Sr2CN2F2 (space group P-3m1), (10-11) surface, 9.6-Å-thick slab
functional: HSE
IP: 5.36 eV

MgCd2Se2Te (space group P3m1)
functional: HSE
calculated E_gap: 1.30 eV

CaBe2P2 (space group P-3m1), (11-20) surface, 9.3 Å film
functional: GGA-PBEsol
γ_surf: 0.89 J m⁻²

VMoF6 (space group R-3), (10-10) surface, 7.4-Å-thick slab
functional: r2SCAN+rVV10
net spin moment: 0.62 Bohr magnetons per atom

FrAuSe (space group Cmcm)
functional: PET-MAD-S 1.6 (machine-learned potential)
remark: doubtful: it relaxed to a cell whose proportions differ from the given one's by over 8%
formation energy from the elements: -0.84 eV per atom

Ir5CoAl4 (space group P4/mmm), (110) surface, 6.3-Å-thick slab
functional: HSE
net spin moment: 0.24 Bohr magnetons per atom

RhO2 (space group Pa-3), (110) surface, 10.2 Å film
functional: r²SCAN
γ_surf: 1.96 J m⁻²

Ag2GeS3 (space group Cc), (010) surface, 6.0-Å-thick slab
functional: HSEsol
remark: doubtful: it includes the strain energy of another functional's geometry
γ_surf: 0.42 J m⁻²

Fe2Co (space group I4/mmm), neutral cobalt antisite on the iron site (Co_Fe), 27-atom supercell, Co-rich conditions
functional: GGA-PBEsol
energy of formation: 0.10 eV

TiTa2Ru4Al (space group R-3m)
functional: PET-MAD-S 1.6 (machine-learned potential)
Voigt–Reuss–Hill shear modulus: 92.29 GPa
Hill-averaged Young's modulus: 237.8 GPa
C11: 306.4 GPa
C12: 122.3 GPa
C13: 129.0 GPa
C33: 312.7 GPa

Co2AgAl (space group P3m1), (11-20) surface, 4.0 Å film
functional: HSE
density of electronic states g(E) within roughly 0.2 eV on either side of the Fermi level: 0.333 states/eV per atom
spin polarisation near the Fermi level: 16.97 %
maximum site-projected spin moment: 2.296 μ_B

Ba3In2Ge4 (space group C2/m), (110) surface, 8.4-Å-thick slab
functional: DFT-LDA
density of electronic states g(E) within roughly 0.2 eV on either side of the Fermi level: 0.396 states/eV per atom

TaMo3Ge4Si4 (space group Pm)
functional: optPBE-vdW
density of electronic states g(E) within roughly 0.4 eV on either side of the Fermi level: 0.224 states/eV per atom

PdAu2Sn4 (space group C2/m), (010) surface, 4.2-Å-thick slab
functional: r2SCAN+SOC
E_vac − E_F: 4.68 eV

Ag2CrGaO4 (space group C2/m), neutral oxygen vacancy (V_O) (next to 1 Ag and 3 Ga), 32-atom supercell
functional: GGA-PBEsol
total spin magnetic moment of the cell: 0.000 μ_B
maximum site-projected spin moment: 2.412 μ_B

Li2Ag2TiS4 (space group I-42m), vanadium-for-titanium substitution, 1/4 substitution
functional: r²SCAN
total spin magnetic moment of the cell: 1 μ_B
maximum site-projected spin moment: 0.971 μ_B